First-principles data

Task: estimate the HISS result for H_i in a-InGaZnO₄ (quench rate 3 K/ps) (168-atom sample no. 5, Fermi level at the conduction band minimum, against ½H2) (remark: a learned potential made the glass; not checked against measurements).
Answer: formation energy at the most stable site in charge state +1 -0.46 eV and ΔE_f(q = -1) at the lowest-energy site, with q = -1 limited to the hydride 0.30 eV

Q: What does HISS give for V_O in amorphous In-Ga-O (In:Ga = 1:1 at. ratio) (180-atom sample no. 6, Fermi level at the conduction band minimum, against ½O2) (remark: a learned potential made the glass; not checked against measurements)?
A: The formation energy at the most stable site in charge state +2 is 2.53 eV and the formation energy at the most stable site in charge state 0 is 3.10 eV.

Q: What does r2SCAN give for H_i in a-In₂O₃ (180-atom sample no. 4, Fermi level at the conduction band minimum, against ½H2) (remark: a learned potential made the glass; not checked against measurements)?
A: The formation energy at the most stable site in charge state +1 is -1.82 eV and the ΔE_f(q = -1) at the lowest-energy site, with q = -1 limited to the hydride is 0.79 eV.

Task: estimate the DD-PBE0 result for H at an interstitial site in amorphous In-Zn oxide (In:Zn = 2:1 at. ratio) (168-atom sample no. 1, Fermi level at the conduction band minimum, against ½H2) (remark: a learned potential made the glass; not checked against measurements; includes a lasting rearrangement of the glass).
Answer: formation energy E_f at the most favorable site for OH with two neighboring trapped electrons at charge -1 -0.56 eV

Task: estimate the HSE06 result for interstitial H in amorphous In-Ga-Zn oxide (In:Ga:Zn = 3:2:1) (174-atom sample no. 2, Fermi level at the conduction band minimum, against ½H2) (remark: a learned potential made the glass; not checked against measurements; includes a lasting rearrangement of the glass).
Answer: formation energy E_f at the most favorable site for OH with two neighboring trapped electrons at charge -1 -0.43 eV

Task: estimate the HSE06 result for interstitial H in a non-crystalline In-Ga-Zn mixed oxide (In:Ga:Zn = 5:1:6 by moles of metal) (162-atom sample no. 7, Fermi level at the conduction band minimum, against ½H2) (remark: a learned potential made the glass; not checked against measurements).
Answer: formation energy at the most stable site in charge state +1 -1.27 eV and ΔE_f(q = -1) at the lowest-energy site, with q = -1 limited to the hydride 0.78 eV

Q: What does r2SCAN give for interstitial H in amorphous In-Ga-Zn oxide (In:Ga:Zn = 1:3:6) (154-atom sample no. 2, Fermi level at the conduction band minimum, against ½H2) (remark: a learned potential made the glass; not checked against measurements)?
A: The formation energy at the most stable site in charge state +1 is -1.08 eV, the ΔE_f(q = -1) at the lowest-energy site, with q = -1 limited to the hydride is 0.63 eV and the formation energy E_f at the most favorable site for OH with two neighboring trapped electrons at charge -1 is 0.19 eV.

Q: What does HISS give for interstitial H in amorphous In-Ga-Zn oxide (In:Ga:Zn = 3:1:2) (mean over samples, Fermi level at the conduction band minimum, against ½H2) (remark: a learned potential made the glass; not checked against measurements)?
A: The formation energy at the most stable site in charge state +1 is -0.97 eV and the ΔE_f(q = -1) at the lowest-energy site, with q = -1 limited to the hydride is 0.34 eV.